Task: estimate the DFT (r2SCAN) result for Sb substituting for Si at the Σ9 (221)[1-10] symmetric tilt grain boundary in fluorite CoSi2 (replacing Si at the most compressed boundary site, coverage of one solute atom per 1.27 nm²) (remark: not checked against measurements).
Answer: E_seg vs. substitutional solute in bulk CoSi2 (E_seg < 0: segregation favored) 0.60 eV